* In(H₃SiO₄)₂(H₂O)₅⁺ (aq), pentagonal bipyramidal, singlet, ligand bound by 2 O, protonated at O ×6; ligand, in any protonation state: silicate: B3LYP-D4/C-PCM with no outer waters oxygen–hydrogen bond length for the most positive hydrogen 0.971 Å, zero-point energy 580.2 kJ mol⁻¹, number of atoms coordinated to In 7
* [Zr(C₅H₈NO₂)(OH)₃(H₂O)](aq), distorted octahedral, singlet, ligand bound by 1 amine N and 1 carboxyl O; ligand, in any protonation state: L-prolinate: B3LYP-D4/C-PCM with no outer waters oxygen–hydrogen bond length for the most positive hydrogen 0.971 Å, zero-point energy 509.5 kJ mol⁻¹, number of atoms coordinated to Zr 6
* Zr(HPO₄)(OH)(H₂O)₄⁺ (aq), pentagonal bipyramidal, singlet, ligand bound by 2 phosphoryl O, protonated at phosphoryl O; ligand, in any protonation state: phosphate: B3LYP-D4/C-PCM with no outer waters oxygen–hydrogen bond length for the most positive hydrogen 0.971 Å, zero-point energy 362.7 kJ mol⁻¹, number of atoms coordinated to Zr 7
* [Ag(C₃H₂O₄)(OH)]²⁻ dissolved in water, linear, singlet, ligand bound by 1 carboxyl O; ligand, in any protonation state: malonate: B3LYP-D4/C-PCM with no outer waters oxygen–hydrogen bond length for the most positive hydrogen 0.969 Å, zero-point energy 168.9 kJ mol⁻¹, number of atoms coordinated to Ag 2